Computed values

reduced-density amorphous InGaZnO₄ (ρ = 5.53 g cm⁻³), O atom (neighbours Zn at 1.98 Å (which has 4 O), Zn at 1.99 Å (4 O), In at 2.08 Å (5 O), In at 2.38 Å (4 O); 3.69 Å from the defect) at an O vacancy holding one H (charge -1; as H on metal; the missing O was bonded to 3 In and 1 Zn; nearest metals In at 1.7 Å, Zn at 2.0 Å, In at 2.5 Å, In at 2.7 Å and In at 2.8 Å)
functional: r2SCAN ΔSCF
remark: not checked against measurements; a learned potential made the glass; it may ionize in a larger cell; metals trap two of the electrons, and in HSE06 such forms are almost never as stable as charge +1; without the cell's charged background, about 0.2 eV higher per unit of positive charge
O 1s core-level binding energy shift relative to the O average in the defect-free film: -0.59 eV

amorphous In-Zn oxide (In:Zn = 1:2), O atom (of a hydroxyl; neighbours Zn at 2.04 Å (which has 4 O), In at 2.17 Å (4 O), In at 2.35 Å (6 O); H at 1.004 Å; 1.0 Å from the defect) at an O vacancy holding two H (charge +2; as one H on metal and a hydroxyl; the missing O was bonded to 2 In and 2 Zn; nearest metals Zn at 2.0 Å, In at 2.1 Å, In at 2.6 Å, Zn at 3.0 Å and Zn at 3.0 Å)
functional: LAK ΔSCF on r2SCAN geometries
remark: a learned potential made the glass; without the cell's charged background, about 0.2 eV higher per unit of positive charge
O 1s core-level binding energy shift relative to the O average in the defect-free film: 1.74 eV

monoclinic HfO₂ (#14), sulfur atom occupying an oxygen lattice site next to interstitial hydrogen, charge -1, on the O site with 3 Hf at 2.04 to 2.14 Å, atom: O with 3 Hf at 2.01 to 2.32 Å, 2.7 Å from the defect
functional: r2SCAN ΔSCF
remark: such values missed their lab check
ΔEB(O 1s) relative to the same site in the perfect lattice: -0.63 eV
O 1s BE shift referenced to the mean over O sites in the pristine host: -0.87 eV
initial-state term of ΔEB(O 1s) (defective minus perfect crystal, same site): -0.46 eV
final-state term of the O 1s CLS (referenced to the equivalent site in the defect-free bulk): -0.17 eV

α-cristobalite SiO₂(101) with 4.9 Q³ silanols/nm², O atom (in C3H10HfNO2; bonded to H and Hf; accepting an H bond from O; one of 2 alike) of the adsorbed product of the step O-Hf(NEtMe)2(OH)* + H2O → O-Hf(NEtMe)(OH)2* + HNEtMe (earlier: Hf(NEtMe)4 binds at O-H and loses NEtMe as HNEtMe, then H2O replaces the grafted group's NEtMe with OH, releasing HNEtMe), adsorbed at an areal density of 0.61/nm²
functional: HSE06 ΔSCF on r2SCAN+rVV10 geometries
remark: not checked against measurements; the product may have lower forms
O 1s BE shift from O with 2 bonded H neighbors in H₂O vapor: -2.27 eV

Si-I, interstitial hydrogen next to interstitial oxygen, charge +1, atom: O with 2 Si at 1.61 to 1.66 Å, part of the defect
functional: PBEsol ΔSCF on r2SCAN geometries
remark: such values missed their lab check; one k-point can split like atoms by about 0.3 eV
O 1s XPS chemical shift vs. interstitial O (q = 0): 0.70 eV

uncovered (111) face of aluminum, O atom (bonded to H, and to 3 Al of the surface) of intact adsorbed OH, adsorbed at an areal density of 0.91/nm²
functional: r2SCAN ΔSCF on r2SCAN+rVV10 geometries
remark: not checked against measurements
O 1s binding energy shift relative to O bonded to 2 H in gas-phase H₂O, with the work function of the adsorbate-free surface added: -2.65 eV
initial-state component of the O 1s XPS chemical shift with respect to O coordinated by 2 H in gaseous H₂O, after addition of the adsorbate-free substrate's work function: 2.15 eV
relaxation contribution to the O 1s chemical shift relative to O bonded to 2 H in the free H₂O molecule, after addition of the adsorbate-free substrate's work function: -4.80 eV

HfSiO4 (I41/amd), Ti on Hf's site, charge 0, atom: O with 1 Si at 1.63 Å, 1 Ti at 2.04 Å and 1 Hf at 2.29 Å, 2.0 Å from the defect
functional: r2SCAN ΔSCF
remark: such values missed their lab check
EB(O 1s) − EB(O 1s, perfect crystal): -0.15 eV
initial-state O 1s binding-energy shift with respect to the pristine crystal: 0.14 eV
final-state term of the O 1s CLS (referenced to the defect-free bulk): -0.29 eV

amorphous Al2O3 on amorphous SiO2, O atom (bonded to 3 Al at 1.73 to 1.88 Å; 3.7 Å from the defect's centre; 5.4 Å into the amorphous Al2O3 from the interface) at an O vacancy (charge 0; 4.4 Å into the amorphous Al2O3 from the interface) in a stack
functional: HSE06 ΔSCF
remark: atoms' shifts narrowly missed their lab check; one small model of the interface; includes a wider rearrangement of the stack; atoms move off their sites
defect-induced shift in the O 1s binding energy of the same atom: 0.78 eV